* FeRuP [No. 62]: DFT (r2SCAN) enthalpy of formation -0.4 eV per atom
* W₃CrPt₈ [No. 47]: DFT (r2SCAN) maximum on-site magnetic moment 3.07 μ_B, ferromagnetic stabilization energy relative to the lowest competing magnetic order -277 meV per magnetic atom
* CoPd₉Tl₂As₂ [No. 35]: DFT-PBEsol cell volume per atom 16 Å^3/atom
* Fe₂W₃O₁₂ [No. 7]: r²SCAN+U, by a search for non-collinear orders net magnetic moment (non-collinear calculation) 0.00 μB per formula unit